Simulation summary

Nb2S2Se4W (P3m1) by HSE06 hybrid DFT -> calculated minimum vertical gap between the valence and conduction bands 0.31 eV
Li2O7Si3 (Pbcm) by r²SCAN+SOC -> valence-band spin splitting 0.00 meV, valence-band spin-splitting strength αv 0.00 eV Å, conduction band spin-splitting energy 0.00 meV, spin-splitting parameter α of the conduction band 0.00 eV Å
Ba2Ag3Ge (Pmm2) by r2SCAN meta-GGA -> per-atom electron population of the occupied Ba(5p) states 6.0, EF-referenced center of mass of the occupied Ba 5p partial DOS -13.95 eV, per-atom electron population of the occupied Ag(4d) states 9.9, EF-referenced center of mass of the occupied Ag 4d partial DOS -4.89 eV, per-atom electron population of the occupied Ge(4s) states 1.7, EF-referenced center of mass of the occupied Ge 4s partial DOS -8.00 eV
LaPt4Rh (Cmmm) by r2SCAN meta-GGA -> CIE 1976 lightness 83, a* (CIELAB colour) 0.00, CIE b* 2, CIELAB chroma C* 2
Hf3Sb2ZnZr3 (P-62m) by r2SCAN meta-GGA -> reflectivity (450 nm) 46 %, reflectivity (550 nm) 50 %, reflectivity (633 nm) 50 %, reflectivity (650 nm) 51 %
KEu(NH2)3 (P21/c), 151Eu Mössbauer spectrum by r2SCAN meta-GGA -> δ(Eu) relative to EuF3 -10.3 mm/s, eQV_zz(Eu) -16.90 mm/s, Vzz(Eu) -13.5 ×10²¹ V/m², η of the EFG at Eu 0.76
CsKAu2Se2 (Amm2) by HSE06 hybrid DFT -> calculated minimum vertical gap between the valence and conduction bands 2.91 eV, calculated band gap including spin-orbit coupling 2.44 eV, calculated minimum vertical band gap in the presence of SOC 2.81 eV
Ag3BS4 (Pmn21) by r2SCAN meta-GGA -> reflectivity (450 nm) 10 %, reflectivity (550 nm) 11 %, reflectivity (633 nm) 28 %, reflectivity (650 nm) 31 %
YNiPt (P-62m) by r2SCAN meta-GGA -> nearest-neighbour Ni–Pt distance 2.57 Å, nearest-neighbour Y–Ni distance 2.71 Å
CaRe3(OH)3S4·3H2O (P-3) by r²SCAN+rVV10 -> volume per atom 12.0 Å^3/atom
AuBr4Na (P21/c) by r²SCAN+rVV10 -> in-plane electron mass 1.2 mₑ, m*_DOS (electrons) 1.1 mₑ, electron effective density of states (Nc) at 300 K 3e+19 cm⁻³, energy separation between the two lowest conduction bands 0.53 eV, hole eff. mass 2.6 mₑ, hole effective mass parallel to the layers 2.2 mₑ
CoCr4V5 (P4/mmm) by r2SCAN meta-GGA -> ⟨V_Bader⟩(V) 11.1 Å³, ⟨V_Bader⟩(Cr) 13.7 Å³, ⟨V_Bader⟩(Co) 14.5 Å³
Ir3Te2Se4 (C2/m) by r2SCAN meta-GGA -> plasma energy ħω_p 1.72 eV, Fermi velocity vF (rms) 3.01 ×10⁵ m/s, ρ0 × λ 55.1 ×10⁻¹⁶ Ω m², smallest intraband plasma frequency 1.13 eV, largest principal plasma frequency 2.20 eV, ρλ product along the best axis 36.8 ×10⁻¹⁶ Ω m²
CaCu3Ga2 (Cmcm) by r2SCAN meta-GGA -> reflectivity (450 nm) 52 %, reflectivity (550 nm) 62 %, reflectivity (633 nm) 66 %, reflectivity (650 nm) 66 %
CoMnNiS3 (P21/m) by HSE06 hybrid DFT -> calculated Eg 0.18 eV
C13H24N2O (P2/c) by r²SCAN+rVV10 -> average electron effective mass 3.40 mₑ